Calculated properties

1. CuCr2Se4 (Fd-3m, #227): DFT (r2SCAN) Re ε_r at 633 nm wavelength 9.0, ε_2 at 633 nm 8.5
2. Hf2AuC (P63/mmc, #194): DFT (r2SCAN) Re ε_r at 633 nm wavelength -1.8, ε_2 at 633 nm 14
3. LaFe2Ge2 (I4/mmm, #139): DFT (r2SCAN) Re ε_r at 633 nm wavelength 3.3, ε_2 at 633 nm 15
4. Ta6W5Mo (Immm): DFT (r2SCAN) Re ε_r at 633 nm wavelength -3.2, ε_2 at 633 nm 15
5. SrMgAu2In (I-4m2): DFT (r2SCAN) Re ε_r at 633 nm wavelength -17, ε_2 at 633 nm 9.5
6. LaRuGe (P4/nmm, #129): DFT (r2SCAN) Re ε_r at 633 nm wavelength 5.7, ε_2 at 633 nm 20
7. Hf6AlSn2 (P-62m): DFT (r2SCAN) Re ε_r at 633 nm wavelength -1.1, ε_2 at 633 nm 26
8. CaMg2Rh2 (P4/mbm, #127): DFT (r2SCAN) Re ε_r at 633 nm wavelength -0.73, ε_2 at 633 nm 15
9. PtSb (P21/m): DFT (r2SCAN) Re ε_r at 633 nm wavelength -6.0, ε_2 at 633 nm 22
10. La2Ag2SnSi (P3m1): DFT (r2SCAN) Re ε_r at 633 nm wavelength -0.14, ε_2 at 633 nm 19
11. MgPt6Bi (P4/mmm, #123): DFT (r2SCAN) Re ε_r at 633 nm wavelength 5.9, ε_2 at 633 nm 34
12. CrCuAl2 (P4/mmm): DFT (r2SCAN) Re ε_r at 633 nm wavelength 2.0, ε_2 at 633 nm 20
13. In5Ga4Sn2 (C2/m, #12): DFT (r2SCAN) Re ε_r at 633 nm wavelength -38, ε_2 at 633 nm 28
14. CeSbN (P4/nmm, #129): DFT (r2SCAN) Re ε_r at 633 nm wavelength 2.4, ε_2 at 633 nm 19
15. YHf2Ga9 (P4/mmm, #123): DFT (r2SCAN) Re ε_r at 633 nm wavelength -5.4, ε_2 at 633 nm 23
16. Tb5Au2Bi (I4/mcm, #140): DFT (r2SCAN) Re ε_r at 633 nm wavelength -2.0, ε_2 at 633 nm 12
17. CaMg3Cu2 (P6/mmm, #191): DFT (r2SCAN) Re ε_r at 633 nm wavelength -15, ε_2 at 633 nm 8.0
18. Zr6AuSb2 (P-62m, #189): DFT (r2SCAN) Re ε_r at 633 nm wavelength 2.5, ε_2 at 633 nm 21
19. Ti6NiTe2 (P-62m, #189): DFT (r2SCAN) Re ε_r at 633 nm wavelength -1.0, ε_2 at 633 nm 21
20. HfTa4Mn5 (P4/mmm, #123): DFT (r2SCAN) Re ε_r at 633 nm wavelength 20, ε_2 at 633 nm 34
21. Ca2Pt4Ga3Al (P-4m2, #115): DFT (r2SCAN) Re ε_r at 633 nm wavelength -13, ε_2 at 633 nm 16
22. Ag7Al (P4/mmm): DFT (r2SCAN) Re ε_r at 633 nm wavelength -19, ε_2 at 633 nm 3.7
23. ZrPdCuSi2 (I-4m2, #119): DFT (r2SCAN) Re ε_r at 633 nm wavelength 5.9, ε_2 at 633 nm 21
24. SrIrP (P213, #198): DFT (r2SCAN) Re ε_r at 633 nm wavelength 8.4, ε_2 at 633 nm 12